Simulation summary

SiMe3(NEt2) adsorbed on dried amorphous SiO2, with strained, exposed Si and 1.4 free OH per nm², coverage 0.69 per nm², intact by ωB97M-V//r2SCAN+rVV10 (remark: the same calculation in r2SCAN+rVV10 missed its lab check; one small patch, and a learned potential made the glass; the surface is metastable, as it has a lower form) => E_slab+ads − E_slab − E_ads,free -1.76 eV
cod adsorbed on Ir(111), cod: 1,5-cyclooctadiene by r2SCAN+rVV10//rev-vdW-DF2 (remark: the same calculation in rev-vdW-DF2 missed its lab check) => chemisorption or physisorption energy (negative if bound) -2.54 eV, formation energy w.r.t. CH4(g) + H2(g) 6.67 eV
adsorbed HfCl4 on β-Si3N4(10-10) with surface densities of 4.5 nm⁻² NH2 and 4.5 nm⁻² NH, coverage 0.76 per nm², intact by RPBE-D3//r2SCAN+rVV10 (remark: not checked against measurements) => E_slab+ads − E_slab − E_ads,free -1.84 eV
MeOH adsorbed on Si(100)-(2×1), with one NH2 and one H on each dimer, and every NH2 on the same side of the row, coverage 0.85 per nm², intact by ωB97M-V//r2SCAN+rVV10 (remark: not checked against measurements) => E_slab+ads − E_slab − E_ads,free -0.58 eV
adsorbed CH3 on the Al/Ni-terminated (110) surface of NiAl at a cyclopentadienyl precoverage of 2.4 nm⁻², 1.64 nm² cell by RPBE//rev-vdW-DF2 (remark: the same calculation in rev-vdW-DF2 missed its lab check on clean surfaces; the search may have missed a lower arrangement of the layer) => chemisorption or physisorption energy (negative if bound) -0.87 eV
AlMe2Cl adsorbed on hydroxylated α-Al2O3(1-102), with 4.1 terminal OH and 4.1 bridging OH per nm², coverage 0.82 per nm², intact by r2SCAN+rVV10 (remark: not checked against measurements; counts from the monomer, though the vapour can be largely dimers) => E_slab+ads − E_slab − E_ads,free -2.42 eV
H2O on the fluorinated (001) surface of monoclinic HfO2 carrying 7.6 bridging F atoms per nm², coverage 0.95 per nm², intact by RPA+rSE@PBEsol//r2SCAN+rVV10 (remark: not checked against measurements; one of several forms of this termination; the surface is metastable, as it has a lower form) => E_slab+ads − E_slab − E_ads,free -1.34 eV
HCl on Cl-precovered Rh(111) (4.0 Cl/nm²), 1.01 nm² cell by rev-vdW-DF2 (remark: this method missed its lab check on clean surfaces; an adsorbed state may be short-lived) => chemisorption or physisorption energy (negative if bound) -0.31 eV, ΔE_ads relative to the clean surface (positive = weaker adsorption) 0.02 eV
atomic Cl adsorbed on bare bixbyite In2O3(111), coverage 0.56 per nm² by ωB97M-V//r2SCAN+rVV10 (remark: not checked against measurements) => E_slab+ads − E_slab − E_ads,free -1.85 eV, E_ads (vs. ½ Cl2) -0.60 eV
Mn2(CO)10 adsorbed on the clean Cu(111) surface, coverage 0.67 per nm², intact by r2SCAN+rVV10 (remark: this method missed its lab check; at best metastable, as a reacted form is lower in r2SCAN+rVV10) => E_slab+ads − E_slab − E_ads,free -0.59 eV
TaBr5 on Al-terminated Al3Ta(110) by rev-vdW-DF2 (remark: this method missed its lab check) => chemisorption or physisorption energy (negative if bound) -2.36 eV, ΔE_f (vs. Ta(s), HBr(g), H2(g)) -6.28 eV
HfCl4/hydroxylated anatase TiO2(001), terminal OH density 4.7 nm⁻², coverage 0.78 per nm², intact by RPBE-D3//r2SCAN+rVV10 (remark: not checked against measurements; the real surface's reconstruction is left out) => E_slab+ads − E_slab − E_ads,free -0.51 eV